DFT results

BiScO₄ (space group Cmmm, No. 65), +1% isotropic strain within the (010) plane by DFT-HSE06 (remark: doubtful: two programs disagree under PBEsol) => extinction coefficient at 589 nm 0.012, refractive index at a wavelength of 193 nm 2.173, extinction coefficient at 193 nm 0.462
GeGa₄STe₆ (space group P3̄m1, No. 164), in the GeIn₄STe₆ lattice by r2SCAN+rVV10 => average nearest-neighbor distance 2.806 Å, average distance from the Ga site to its 6 nearest neighbors 2.885 Å
NiCe (space group Pm3̄m, No. 221) by MACE-MPA-0 (machine-learned potential) => ΔEf -0.2 eV/atom [experimental value: NiCe (Cmcm): formation enthalpy -60.6 kJ/mol (298 K, high temperature calorimetry)]
AlLuZnSeTe₃ (space group P1, No. 1) by DFT-PBEsol => cell volume per atom 31 Å³/atom
SnAl₂CaO₆ (space group P3̄m1, No. 164) by SCAN => theoretical band-gap energy 1.5 eV
ScOI (space group Pmmn, No. 59) by GW (G0W0 from HSE06) => theoretical lowest direct bandgap 4.970 eV
triclinic V₂Mg₂O₇, -3% isotropic strain within the (001) plane by r2SCAN+D3(BJ) (remark: doubtful) => CBM effective mass 3.96 m0
ZnMg₃Cu₄Ag (space group Fmm2, No. 42) by DFT-HSE06 => electronic density of states near the Fermi level (within about 0.2 eV) 0.236 states/eV per atom